ScCu₂InO₄ (C2/m, monoclinic), +1.2% (100) biaxial strain | DFT (PBEsol) | longest distance from O to its first shell of neighbours 1.822 Å | strain normal to the (100) plane -0.771 %
BiGaO₃ (C2/m, monoclinic), uniaxial strain ε = +1.6% along [001] | DFT (PBE) | longest distance from O to its first shell of neighbours 2.126 Å | mean transverse strain -0.432 %
GeSiO4 (C2/m), at 1.5 GPa | DFT (PBEsol) | longest distance from O to its first shell of neighbours 1.923 Å | change in volume -0.579 %
Ag₂NiGeO₄ (Pmm2, orthorhombic), +2% (001) biaxial strain | DFT (PBEsol) | longest distance from O to its first shell of neighbours 1.999 Å | strain normal to the (001) plane -2.834 %
ScTaO4 (Cmc21), at 3 GPa | DFT (PBEsol) | longest distance from O to its first shell of neighbours 2.181 Å | change in volume -2.866 %
ordered Sn₀.₂₅Ge₀.₅Si₀.₂₅O₂ (Pmmm, orthorhombic), -0.75% (001) biaxial strain | DFT (PBE) | longest distance from O to its first shell of neighbours 1.976 Å | strain normal to the (001) plane 0.179 %
post-perovskite calcium iridate, pressurized to 4 GPa | DFT (PBE) | longest distance from O to its first shell of neighbours 2.051 Å | change in volume -2.399 %
Ru₃MnO₈ (C2/m, monoclinic), +3% (001) biaxial strain | DFT (PBE) | longest distance from O to its first shell of neighbours 2.021 Å | strain normal to the (001) plane -4.108 %
ordered ZnZr₀.₅Ti₀.₅O₃ (C2/m, monoclinic), +1% (001) biaxial strain | DFT (PBE) | longest distance from O to its first shell of neighbours 2.208 Å | strain normal to the (001) plane -0.832 %
brookite titanium dioxide, +1.6% (010) biaxial strain | DFT (PBEsol) | longest distance from O to its first shell of neighbours 2.068 Å | strain normal to the (010) plane -1.799 %
natrite (sodium carbonate), -1.5% (001) biaxial strain | DFT (r2SCAN) | longest distance from O to its first shell of neighbours 1.287 Å
MgZn3O4 (Pm), at 4 GPa | DFT (PBE) | longest distance from O to its first shell of neighbours 2.002 Å | change in volume -2.942 %